Simulation summary

- Zn(C2H5)2/Mo(110): rev-vdW-DF2 (remark: some starts fell apart, so it may be short-lived) minimum adsorbate–surface Zn–Mo distance 2.62 Å, minimum adsorbate–surface C–Mo distance 2.32 Å, minimum adsorbate–surface H–Mo distance 2.13 Å, longest Zn-C bond length in the adsorbate 2.41 Å, adsorbate C–C bond length 1.53 Å